NiSi2 (Fm-3m), Sn on Ni's site | r2SCAN (remark: not checked against measurements) | isotropic principal value of the elastic dipole (positive if it expands the crystal): 28.3 eV
Au (Fm-3m), Ge on Au's site | PBEsol (remark: this method missed its lab check) | isotropic principal value of the elastic dipole (positive if it expands the crystal): 1.2 eV
MgO (Fm-3m), interstitial Cu, in the lowest form on its migration path | PBEsol (remark: not checked against measurements) | isotropic principal value of the elastic dipole (positive if it expands the crystal) (charge +1, Fermi level at the valence band top): 20.7 eV
rock-salt ZrN (Fm3̄m), vanadium dopant on a zirconium site | r2SCAN (remark: not checked against measurements) | isotropic principal value of the elastic dipole (positive if it expands the crystal): -6.6 eV
B2 NiAl (Pm-3m), Ti on Ni's site | RPBE (remark: not checked against measurements) | isotropic principal value of the elastic dipole (positive if it expands the crystal): 9.2 eV
bcc Mo, substitutional iridium | r2SCAN (remark: the same calculation in PBEsol missed its lab check) | isotropic principal value of the elastic dipole (positive if it expands the crystal): -2.6 eV
osbornite (TiN), phosphorus dopant on a titanium site | RPBE (remark: not checked against measurements) | isotropic principal value of the elastic dipole (positive if it expands the crystal): -2.7 eV
diamond cubic Si (Fd-3m), Se on Si's site, in its lowest form at each charge | DD-r2SCAN | isotropic principal value of the elastic dipole (positive if it expands the crystal) (charge +2, Fermi level at the valence band top): 3.5 eV
face-centered cubic Ir, substitutional silicon | r2SCAN (remark: the same calculation in PBEsol missed its lab check) | isotropic principal value of the elastic dipole (positive if it expands the crystal): -4.1 eV
Cu (Fm3̄m), substitutional vanadium | r2SCAN (remark: the same calculation in PBEsol missed its lab check) | isotropic principal value of the elastic dipole (positive if it expands the crystal): 4.0 eV
alpha-Fe, lattice vacancy | PBEsol (remark: the same calculation in RPBE missed its lab check) | isotropic principal value of the elastic dipole (positive if it expands the crystal): -6.0 eV
3C-SiC (F-43m), Cl on C's site, in its lowest form at each charge | r2SCAN (remark: not checked against measurements) | isotropic principal value of the elastic dipole (positive if it expands the crystal) (charge +3, Fermi level at the valence band top): 15.5 eV